Simulation summary

When jacobsite (MnFe2O4) is calculated with r2SCAN+U, the shear modulus is 65 GPa and the Young's modulus is 173 GPa.

Experimentally, GaAsO4 (P3121) has a formation enthalpy of -240.6 kcal/mol (298 K). When alpha-quartz-type GaAsO4 (#152) is calculated with r2SCANh, the energy of formation is -1.67 eV/atom.